Calculated properties

crystal	space group	case	theory	result
Rh₄Ni₃	Cm	-	DFT (PBEsol)	mean density of states in a window of roughly ±0.2 eV centred on E_F 1.605 states/eV per atom; degree of spin polarisation around E_F -10.34 %; maximum atom-resolved spin moment 0.519 μB
TiPdNiAl	P6̄m2	-	DFT (r2SCAN)	mean density of states in a window of roughly ±0.2 eV centred on E_F 0.681 states/eV per atom
Sr₆In₂O	Fm3̄m	uniaxially strained by -0.5% along [111]	MS-B86bl	mean density of states in a window of roughly ±0.2 eV centred on E_F 1.150 states/eV per atom
SnMnS₃	P2₁/m	-	DFT (LDA)	mean density of states in a window of roughly ±0.2 eV centred on E_F 0.374 states/eV per atom; degree of spin polarisation around E_F -64.70 %; maximum atom-resolved spin moment 2.524 μB
AsS₂	R3̄m	-	r2SCAN+D3(BJ)	mean density of states in a window of roughly ±0.2 eV centred on E_F 0.526 states/eV per atom
AgAl₂S₄	P4̄2m	(001) plane strained biaxially by +1.5%	optB88-vdW	mean density of states in a window of roughly ±0.2 eV centred on E_F 0.640 states/eV per atom; strain energy E_s 2.729 meV atom⁻¹; avg. in-plane stress (+ = tension) 1.193 GPa
Ta₅In₃	Cmmm	at the lattice parameters of Zr₅In₃	DFT (r2SCAN)	mean density of states in a window of roughly ±0.2 eV centred on E_F 0.691 states/eV per atom
BaPtCdGa2	I-4m2	on the lattice of BaPtZnGa2	vdW-DF2	mean density of states in a window of roughly ±0.2 eV centred on E_F 0.547 states/eV per atom
RuVCoGa	F4̄3m	at the lattice parameters of RuFeCoGa	hybrid DFT (HSE06)	mean density of states in a window of roughly ±0.2 eV centred on E_F 0.317 states/eV per atom; degree of spin polarisation around E_F 99.90 %; maximum atom-resolved spin moment 1.596 μB
W2NiAg	Pmm2	at 4 GPa	DFT (r2SCAN)	mean density of states in a window of roughly ±0.2 eV centred on E_F 0.642 states/eV per atom; average electron speed at the Fermi level 3.788 10⁵ m/s
Ba₂IrRhSb₂F₂	P4̄m2	-	DFT (r2SCAN)	mean density of states in a window of roughly ±0.2 eV centred on E_F 0.514 states/eV per atom
V₂CrMo	P4/mmm	-	LDA (VWN)	mean density of states in a window of roughly ±0.2 eV centred on E_F 0.834 states/eV per atom; average electron speed at the Fermi level 5.191 10⁵ m/s
TiAu₄	I4/m	uniaxial [110] strain of +3%, laterally clamped	hybrid DFT (HSE06)	mean density of states in a window of roughly ±0.2 eV centred on E_F 0.322 states/eV per atom; strain energy E_s 8.735 meV atom⁻¹; σ (uniaxial, tension positive) 5.296 GPa
Co2Si3	P-3m1	on the lattice of Co2Al3	DFT (r2SCAN)	mean density of states in a window of roughly ±0.2 eV centred on E_F 0.336 states/eV per atom
ZrTiV3Ni	R3m	on the lattice of ZrTiV3Ir	HSE03	mean density of states in a window of roughly ±0.2 eV centred on E_F 0.800 states/eV per atom
Hf₅AlRh₄	P4/mmm	pressure: 3 GPa	DFT (PBEsol)	mean density of states in a window of roughly ±0.2 eV centred on E_F 0.781 states/eV per atom